Calculated properties

## thermal ALD of Ir on Ir(100) from Ir(cod)Cp, then H2, doses: 10 Pa for 2 s then 100 Pa for 10 s, with 5 s purges, cod: 1,5-cyclooctadiene
a mean-field microkinetic model on rev-vdW-DF2 (worse than guessing on published processes) results
remark: this model missed its lab check; the model has no sink for the precursor's carbon, so any that stays limits growth; no growth of Ir; that may be false, as this functional puts deposition too far uphill
net Ir growth per cycle at 100 °C: 0.00 atoms/nm²
net Ir growth per cycle at 200 °C: 0.00 atoms/nm²